At the rev-vdW-DF2 level, Li$_{2}$Ta$_{3}$Nb$_{3}$O$_{16}$ (space group C2) (remark: doubtful: it includes the strain energy of another functional's geometry) shows an energy relative to the composition-weighted average of LiTa$_{3}$O$_{8}$ and LiNb$_{3}$O$_{8}$ in their C2/c forms of 1.205 meV per atom.